Calculated properties

- the reaction (EtCp)* → cyclo[C(CH2CH2)CHCHCHCH]* + H* on Ru(10-11): r2SCAN+rVV10//rev-vdW-DF2 (remark: the same calculation in rev-vdW-DF2 missed its lab check) activation barrier from the adsorbed reactant 0.47 eV
- CHCCHCHCO(a) → CCHCHCO(a) + CH(a) on the molybdenum (110) surface: rev-vdW-DF2 (remark: this method missed its lab check) activation barrier from the adsorbed reactant 0.82 eV